DFT results

- Cd1 N2 Si1 in I4̄2d: r2SCAN bulk modulus 193 GPa